Within r2SCAN shifted to the HSE06 gap, Sr4CaO5 (space group I4/m) is found to have an index of refraction at 589 nm for light polarized perpendicular to the c-axis of 1.86 and a refractive index at 589 nm for light polarized along c of 1.85.
Within r2SCAN shifted to the HSE06 gap, TaCaO<sub>2</sub>N (space group No. 26) is found to have a refractive index n along [100] at λ = 589 nm of 2.27, an index of refraction for b-polarized light (589 nm) of 2.53 and a refractive index at 589 nm for light polarized along c of 2.80.
Within r2SCAN+U shifted to the HSE06 gap, NiMg<sub>2</sub>SbO<sub>6</sub> (space group No. 11) is found to have a refractive index n at 22° from [100] (λ = 589 nm) of 2.01, a n (λ = 589 nm, E at 27° to c) of 2.81 and an index of refraction for b-polarized light (589 nm) of 3.36.
Within r2SCAN shifted to the HSE06 gap, Ba<sub>4</sub>NaB<sub>10</sub>O<sub>18</sub>BrF<sub>2</sub> (space group No. 14) is found to have an index of refraction for b-polarized light (589 nm) of 1.67, a n (λ = 589 nm, E at 5° to c) of 1.67 and a refractive index nearly perpendicular to (100) at a wavelength of 589 nm of 1.68.
C18H16O2 (space group P21/c) was studied in r2SCAN+rVV10 shifted to the HSE06 gap, where its n (λ = 589 nm, E at 21° to c) equals 1.75, its index of refraction for b-polarized light (589 nm) equals 1.76 and its refractive index n at 36° from [100] (λ = 589 nm) equals 1.96.
Within r2SCAN shifted to the HSE06 gap, LiAmF4 (space group I41/a) is found to have an index of refraction at 589 nm for light polarized perpendicular to the c-axis of 1.54 and a refractive index at 589 nm for light polarized along c of 1.56.
ReTl<sub>2</sub>Cl<sub>5</sub>F (space group No. 107) was studied in r2SCAN+rVV10 shifted to the HSE06 gap, where its index of refraction at 589 nm for light polarized perpendicular to the c-axis equals 2.11 and its refractive index at 589 nm for light polarized along c equals 2.06.
GeSiF6 (space group Fmmm) was studied in r2SCAN+rVV10 shifted to the HSE06 gap, where its refractive index n along [100] at λ = 589 nm equals 1.53, its index of refraction for b-polarized light (589 nm) equals 1.48 and its refractive index at 589 nm for light polarized along c equals 1.46.
Within r2SCAN shifted to the HSE06 gap, TbS<sub>2</sub> (space group No. 14) is found to have a refractive index n along [100] at λ = 589 nm of 2.81, an index of refraction for b-polarized light (589 nm) of 3.19 and a refractive index at 589 nm for light polarized along c of 3.54.
Within r2SCAN shifted to the HSE06 gap+SOC, BiTeSe (space group No. 12) is found to have a n (λ = 589 nm, E at 41° to c) of 4.10, an index of refraction for b-polarized light (589 nm) of 4.62 and a refractive index n at 24° from [100] (λ = 589 nm) of 4.67.
Within r2SCAN+rVV10 shifted to the HSE06 gap, C<sub>13</sub>H<sub>8</sub>ClNO<sub>3</sub> (space group No. 2) is found to have a refractive index nearly perpendicular to (100) at a wavelength of 589 nm of 1.54, a n (λ = 589 nm, E at 40° to c) of 2.07 and a n (λ = 589 nm, E at 51° to c) of 2.32.
AcNd<sub>2</sub>Rb<sub>3</sub>Se<sub>6</sub> (space group No. 12) was studied in r2SCAN+rVV10 shifted to the HSE06 gap, where its refractive index along c* at a wavelength of 589 nm equals 2.27, its index of refraction for b-polarized light (589 nm) equals 2.42 and its refractive index n along [100] at λ = 589 nm equals 2.42.
C<sub>12</sub>H<sub>12</sub>F<sub>6</sub>N<sub>2</sub>O<sub>4</sub>Si (space group No. 14) was studied in r2SCAN+rVV10 shifted to the HSE06 gap, where its index of refraction for b-polarized light (589 nm) equals 1.60, its refractive index n at 17° from [100] (λ = 589 nm) equals 1.70 and its n (λ = 589 nm, E at 59° to c) equals 1.78.
Within r2SCAN+rVV10 shifted to the HSE06 gap, HoPm<sub>2</sub>Tl<sub>3</sub>Se<sub>6</sub> (space group No. 12) is found to have an index of refraction for b-polarized light (589 nm) of 2.99, a refractive index n along [100] at λ = 589 nm of 2.99 and a refractive index along c* at a wavelength of 589 nm of 3.07.
NbAgTeO<sub>6</sub> (space group No. 163) was studied in r2SCAN shifted to the HSE06 gap, where its index of refraction at 589 nm for light polarized perpendicular to the c-axis equals 2.31 and its refractive index at 589 nm for light polarized along c equals 2.09.
Within r2SCAN+rVV10 shifted to the HSE06 gap, C<sub>12</sub>H<sub>6</sub>N<sub>4</sub> (space group No. 14) is found to have a refractive index n at 25° from [100] (λ = 589 nm) of 1.53, an index of refraction for b-polarized light (589 nm) of 2.00 and a n (λ = 589 nm, E at 23° to c) of 2.27.
Cs2ScI5 (space group I4mm) was studied in r2SCAN+rVV10 shifted to the HSE06 gap, where its index of refraction at 589 nm for light polarized perpendicular to the c-axis equals 1.96 and its refractive index at 589 nm for light polarized along c equals 1.93.
Within r2SCAN+rVV10 shifted to the HSE06 gap, MgMnSb2S4Br2 (space group C2/m) is found to have a n (λ = 589 nm, E at 26° to c) of 2.67, a refractive index n at 27° from [100] (λ = 589 nm) of 3.09 and an index of refraction for b-polarized light (589 nm) of 3.17.
Within r2SCAN shifted to the HSE06 gap, Sr<sub>2</sub>CaP<sub>2</sub>O<sub>8</sub> (space group No. 166) is found to have an index of refraction at 589 nm for light polarized perpendicular to the c-axis of 1.72 and a refractive index at 589 nm for light polarized along c of 1.73.
Within r2SCAN shifted to the HSE06 gap, Cs<sub>2</sub>H<sub>3</sub>PO<sub>8</sub>Se (space group No. 14) is found to have a n (λ = 589 nm, E at 29° to c) of 1.55, a refractive index n at 28° from [100] (λ = 589 nm) of 1.57 and an index of refraction for b-polarized light (589 nm) of 1.58.
SrMoSbO6 (space group P-31c) was studied in r2SCAN+U shifted to the HSE06 gap, where its index of refraction at 589 nm for light polarized perpendicular to the c-axis equals 2.26 and its refractive index at 589 nm for light polarized along c equals 2.05.
Within r2SCAN shifted to the HSE06 gap, AlAcNa<sub>2</sub>H<sub>8</sub> (space group No. 10) is found to have a refractive index n at 11° from [100] (λ = 589 nm) of 2.01, a n (λ = 589 nm, E at 33° to c) of 2.06 and an index of refraction for b-polarized light (589 nm) of 2.12.
HfSnGe2O7 (space group C2) was studied in r2SCAN shifted to the HSE06 gap, where its refractive index along c* at a wavelength of 589 nm equals 2.02, its index of refraction for b-polarized light (589 nm) equals 2.04 and its refractive index n along [100] at λ = 589 nm equals 2.07.
Within r2SCAN+rVV10 shifted to the HSE06 gap, C<sub>26</sub>H<sub>32</sub>Cl<sub>4</sub>N<sub>4</sub>O<sub>2</sub>Pt (space group No. 2) is found to have an index of refraction at 589 nm along a principal axis tilted 47° from b of 1.69, a refractive index n at 49° from [100] (λ = 589 nm) of 1.86 and a n (λ = 589 nm, E at 21° to c) of 1.94.
BaCsP<sub>3</sub> (space group No. 12) was studied in r2SCAN+rVV10 shifted to the HSE06 gap, where its index of refraction for b-polarized light (589 nm) equals 2.84, its n (λ = 589 nm, E at 4° to c) equals 2.90 and its refractive index nearly perpendicular to (100) at a wavelength of 589 nm equals 3.15.
Within r2SCAN+rVV10 shifted to the HSE06 gap, Tb7PtI12 (space group #148) is found to have an index of refraction at 589 nm for light polarized perpendicular to the c-axis of 2.23 and a refractive index at 589 nm for light polarized along c of 2.18.
Within r2SCAN shifted to the HSE06 gap, Cu<sub>6</sub>La<sub>12</sub>O<sub>25</sub> (space group No. 5) is found to have a refractive index n at 44° from [100] (λ = 589 nm) of 2.61, a n (λ = 589 nm, E at 25° to c) of 2.86 and an index of refraction for b-polarized light (589 nm) of 2.33.
Cu<sub>2</sub>RbBrCl<sub>2</sub> (space group No. 11) was studied in r2SCAN+rVV10 shifted to the HSE06 gap, where its n (λ = 589 nm, E at 38° to c) equals 1.89, its index of refraction for b-polarized light (589 nm) equals 1.89 and its refractive index n at 18° from [100] (λ = 589 nm) equals 1.91.
Within r2SCAN+U+rVV10 shifted to the HSE06 gap, FeCuCs<sub>2</sub>Br<sub>6</sub> (space group No. 139) is found to have an index of refraction at 589 nm for light polarized perpendicular to the c-axis of 2.21 and a refractive index at 589 nm for light polarized along c of 0.95.
Within r2SCAN+U shifted to the HSE06 gap, V<sub>2</sub>TiCrO<sub>6</sub> (space group No. 146) is found to have an index of refraction at 589 nm for light polarized perpendicular to the c-axis of 3.00 and a refractive index at 589 nm for light polarized along c of 3.82.
Within r2SCAN+rVV10 shifted to the HSE06 gap, AgP<sub>2</sub>F<sub>12</sub> (space group No. 2) is found to have a n (λ = 589 nm, E at 44° to c) of 1.43, an index of refraction at 589 nm along a principal axis tilted 23° from b of 1.59 and a n (λ = 589 nm, E at 46° to c) of 1.60.
CuSe3I (space group R-3m) was studied in r2SCAN+rVV10 shifted to the HSE06 gap, where its index of refraction at 589 nm for light polarized perpendicular to the c-axis equals 3.41 and its refractive index at 589 nm for light polarized along c equals 2.82.